formula; space group; case; functional; remark; result
La-Pb-Bi compound LaPbBi2; P4/mmm; -; LDA; doubtful; "density of states within about 0.2 eV of the Fermi energy 0.591 states/eV per atom; avg. Fermi velocity vF 6.971 10⁵ m/s"
cobalt zinc boride Co3Zn2B2; Cmmm; lattice parameters set to Co3Al2B2 values; r2SCAN; -; "density of states within about 0.2 eV of the Fermi energy 0.362 states/eV per atom; spin polarization around the Fermi energy -15.17 %; largest atomic spin magnetic moment 1.660 μ_B"
SnAsSe2; P21/m; -; OFR2; -; density of states within about 0.2 eV of the Fermi energy 0.207 states/eV per atom
tantalum titanium tungsten carbide Ta3TiW2C3; P3m1; -; r2SCAN; -; density of states within about 0.2 eV of the Fermi energy 0.454 states/eV per atom